Computed values

Compound  System  Theory  Remark  Bulk energy change from the unstrained monoclinic (P21/c) phase to the parent crystal at the slab's strain [meV per cation]
a free-standing (011) film of 8 cation layers cut from polar orthorhombic (Pca21) Hf0.5Zr0.5O2  polar axis c, Hf and Zr in alternate planes, at -1.5% biaxial strain, bare  r2SCAN+rVV10  not checked against measurements  57.4